formula; system; method; remark; result
pristine (100) surface of TiN; "reaction Ru(EtCp)(NC4H4) → C11H12NRu* + H* (by C-H scission, on the surface's metal atoms; Ru(EtCp)(NC4H4) = (ethylcyclopentadienyl)(pyrrolyl)ruthenium), 1.16 nm² cell"; RPBE//r²SCAN+rVV10; "r2SCAN+rVV10 missed its lab check on barriers; a structure isn't fully relaxed"; "transition-state energy (relative to the separated reactants) 1.90 eV; largest barrier from a minimum on the path itself 2.01 eV"
clean (0001) surface of ruthenium; "reaction Ru(EtCp)2 → C14H17Ru* + H* (by C-H scission; Ru(EtCp)2 = bis(ethylcyclopentadienyl)ruthenium) at a full inhibitor layer of chlorotrimethylsilane (bound by SiMe3Cl → SiC3H8Cl* + ½ H2; 2.5 per nm²), less one molecule per cell,, 1.57 nm² cell, gas at 10 Pa"; transition-state theory on rev-vdW-DF2//r²SCAN+rVV10; "not checked against measurements; assumes that the H is carried off; the inhibitors move aside, over an unknown barrier; with estimated vibrations"; "log10 of the net rate per site in s⁻¹, ignoring competing reactions (150 °C) 1.7; log10 of the net rate per site in s⁻¹, ignoring competing reactions (250 °C) 1.0; log10 of the net rate per site in s⁻¹, ignoring competing reactions (350 °C) 0.7"
bare amorphous Al2O3 surface; "reaction Ru(tmm)(CO)3 → RuC7H6O3* (in which its C bonds to the surface's O; Ru(tmm)(CO)3 = tricarbonyl(trimethylenemethane)ruthenium), 1.11 nm² cell"; rev-vdW-DF2//r²SCAN+rVV10; "r2SCAN+rVV10 missed its lab check on barriers; one patch of a glass that a learned potential made"; transition-state energy (relative to the separated reactants) -0.51 eV
amorphous HfO2 with 6.7 OH per nm²; "HfCl4 adsorbed on a full inhibitor layer of benzotriazole (bound by benzotriazole + OH* → C6H4N3* + H2O; 4.2 per nm²), less one molecule per cell,, 1.19 nm² cell"; ωB97M-V//r²SCAN+rVV10; "not checked against measurements; it binds more strongly between the inhibitors; one patch of a glass that a learned potential made"; molecular adsorption energy (negative if bound) -1.30 eV
clean (110) surface of molybdenum; "Mo(CO)6 adsorbed on a full inhibitor layer of octylphosphonic acid (bound by OctPO3H2 → PC8H18O3* + ½ H2; 5.9 per nm²), less one molecule per cell,, 1.54 nm² cell, gas at 10 Pa"; transition-state theory on optB88-vdW//r²SCAN+rVV10; "not checked against measurements; the reference layer relaxed to a lower form; with estimated vibrations"; log10 of the equilibrium fractional coverage by the intact molecule, ignoring reactions (250 °C) -5.9
bare Cu(110); reaction RuO4 → RuO3* + O*, 1.08 nm² cell, gas at 10 Pa; transition-state theory on rev-vdW-DF2//r²SCAN+rVV10; "this method missed its lab check on sticking probabilities; the product can fall back, so it assumes a further step that takes 1 s"; "log10 of the net rate per site in s⁻¹, ignoring competing reactions (150 °C) 3.6; log10 of the net rate per site in s⁻¹, ignoring competing reactions (250 °C) 3.0; log10 of the net rate per site in s⁻¹, ignoring competing reactions (350 °C) 2.5; log10 of the net rate per site in s⁻¹, ignoring competing reactions (450 °C) 2.2"
clean (111) surface of rhodium; "reaction Ru(EtCp)2 → C14H17Ru* + H* (by C-H scission; Ru(EtCp)2 = bis(ethylcyclopentadienyl)ruthenium) at a full inhibitor layer of (dimethylamino)trimethylsilane (bound by SiMe3(NMe2) → SiC5H14N* + ½ H2; 2.0 per nm²), 0.99 nm² cell, gas at 10 Pa"; transition-state theory on r²SCAN+rVV10; "not checked against measurements; assumes that the H is carried off; crowded by its periodic images; r2SCAN+rVV10's magnetism here may be an artefact; with estimated vibrations"; "log10 of the net rate per site in s⁻¹, ignoring competing reactions (150 °C) 0.4; log10 of the net rate per site in s⁻¹, ignoring competing reactions (250 °C) 0.1; log10 of the net rate per site in s⁻¹, ignoring competing reactions (350 °C) -0.1"
model ruthenium native oxide, disordered RuO2 on Ru(0001), OH density 3.8 per nm²; reaction O-H* + Mo(NMe2)4 → O-Mo(NMe2)3* + HNMe2 (Mo(NMe2)4 = tetrakis(dimethylamido)molybdenum), 1.57 nm² cell; r²SCAN+rVV10; "not checked against measurements; one patch of a glass that a learned potential made"; "reaction energy (from the separated reactants to the adsorbed products) -3.94 eV; reaction energy (from the separated reactants to the separated products) -3.67 eV; reaction energy (from the separated reactants to the separated products, with the surface annealed) -3.81 eV; desorption energy of the gaseous product 0.28 eV"